Computed values

| Crystal | Space group | Case | Theory | Remark | Reciprocal of the direction-averaged inverse hole effective mass [mₑ] |
|---|---|---|---|---|---|
| SrTa$_2$O$_6$ (strontium tantalum oxide) | P4/mmm | +2% (001) biaxial strain, out-of-plane dimension fixed | PBEsol | doubtful | 1.475 |